According to DFT-PBEsol, ordered Ga0.5Al0.5As in P-3m1 has a density of electronic states g(E) within roughly 0.4 eV on either side of the Fermi level of 0.373 states/eV per atom. According to DFT-HSE06, the (100) ordered ZnSn0.5Si0.5As2 surface in I-42m (slab thickness = 8.5 Å) has a calculated bandgap energy of 0.7 eV. According to DFT (LDA), the (010) Zr2N2O surface in C2/m (slab thickness = 8.5 Å) has a CBM depth below vacuum of 3.6 eV. According to MACE-MPA-0 (machine-learned potential), Ge2SeTe in R3m has a single-crystal elastic constant C44 of 9.45 GPa, a Poisson's ratio (Hill) of 0.318, a longitudinal acoustic velocity (polycrystalline average) of 2.875 km s⁻¹, an aggregate shear-wave velocity VS of 1.486 km s⁻¹ and an elastic Debye temperature θD of 167.6 K. At the SCAN+rVV10 level, ordered NbTe0.5Se0.5S in Pm shows a density of electronic states g(E) within roughly 0.4 eV on either side of the Fermi level of 0.700 states/eV per atom. At the DFT-r2SCAN level, the (100) surface of Gd-Pd-In compound Gd2Pd2In in P4/mbm (slab thickness = 3.8 Å) shows a surface energy per unit area of 1.3 J/m^2. At the DFT-HSE06 level, the (11-20) surface of La-Y-Ga-Al compound LaYGa2Al2 in P-3m1 (slab thickness = 8.6 Å) (remark: doubtful: it includes the strain energy of another functional's geometry) shows a surface energy per unit area of 1.3 J/m^2. At the DFT-PBEsol level, Ti2ZnGe3 in Amm2 (remark: without LO-TO splitting) shows a highest Γ-point phonon frequency of 312 cm-1. According to DFT-r2SCAN, a neutral Sn-site vacancy (V_{Sn}) (site 4 of 5) in Au-Ag-Cu-Sn compound Au4AgCu2Sn5 in P3m1 (supercell size: 36 atoms) has an average nearest-neighbor outward relaxation at the defect site of -0.042 angstrom and a maximum displacement of a host atom from its unrelaxed position of 0.119 angstrom. At the DFT-PBEsol level, Ga2SiTe in I-42d shows a calculated maximum gap around the Fermi energy of 0.749 eV and a calculated E_LUMO − E_HOMO of 0.749 eV. At the BEEF-vdW level, Cl replacing O (Cl_{O}) in tetragonal spinel CuRh2O4 (1 out of 16) (remark: doubtful: it includes the strain energy of another functional's geometry) shows a ΔE_sub of 1.3 eV. According to DFT-r2SCAN, the (100) surface of WMo2O6 (tungsten molybdenum oxide) in P4_2/mnm (slab thickness = 9.8 Å) has a calculated bandgap energy of 0.0 eV.